First-principles data

CoNi2Pd4Sb in No. 123 by r2SCAN meta-GGA (remark: doubtful: the run may have ended in a false, metastable or unconverged electronic or spin state) => energy of mixing from CoNi6Sb and CoPd6Sb in the P4/mmm structure -1.718 meV/atom